Computed values

compound, system, functional, remark, activation energy for molecular desorption from the Arrhenius equation at 250 °C [eV], "150 °C rate constant for desorption as the intact molecule, as log10(k/s⁻¹)", "250 °C rate constant for desorption as the intact molecule, as log10(k/s⁻¹)", "350 °C rate constant for desorption as the intact molecule, as log10(k/s⁻¹)", "450 °C rate constant for desorption as the intact molecule, as log10(k/s⁻¹)"
"dried a-SiO₂ with strained, exposed Si sites and 1.4 free OH/nm²", "PH3 adsorbed, 1.45 nm² cell", transition-state theory on rev-vdW-DF2//r2SCAN+rVV10, not checked against measurements; one patch of a glass that a learned potential made; the slab has a lower form, 0.48, 9.9, 11.0, 11.7, 12.2